formula  space group  method  remark  magnetic moment per atom [μB/atom]
Ba2CuO2I  Pmmn  r²SCAN  -  0.00
BaNiSn2  Cmcm  r²SCAN  -  0.00
pyrochlore Hg2Ta2O7  -  r2SCAN+rVV10  -  0.00
Rb3NaMg4H12  Im-3m  r²SCAN  -  0.00
Nb3Ru  Pm-3n  r²SCAN  -  0.00
Zr6Au2O  I4/mmm  PBE  -  0.00
CdGeO3 ilmenite  -  r2SCAN+rVV10  -  0.00
Ca5Sb3Cl  P63/mcm  r²SCAN  -  0.00
MoN2  I-42d  r2SCAN+rVV10  -  0.00
ilmenite-type ZnSnO3  R-3  r2SCAN+rVV10  -  0.00
LuOF  F-43m  HSE06  -  0.00
CaLu2Cu3Si3  P-6m2  r²SCAN  -  0.00
ReAl  P4/nmm  r²SCAN  -  0.00
Zn2B3O6  I-43m  LDA  -  0.00
PbAc2I2  R-3m  vdW-DF3-opt2  -  0.00
ZrNbGe  Pnma  r²SCAN  -  0.00
La5Ni2Ir3  Immm  r2SCAN+rVV10  -  0.00
ZrGa2  P4/nmm  r²SCAN  -  0.00
Li3TaO4  I4/mmm  r2SCAN+rVV10  -  0.00
YWN3  R3c  r²SCAN  -  0.00
Sr2HfZrSb2  P-4m2  r2SCAN+rVV10  -  0.00
Be2Al3As3I4  C222_1  HSE06+D3  -  0.00
EuScF5  Immm  r²SCAN  the magnetic order is undecided  1.00
LuOI  P4/nmm  r2SCAN+rVV10  -  0.00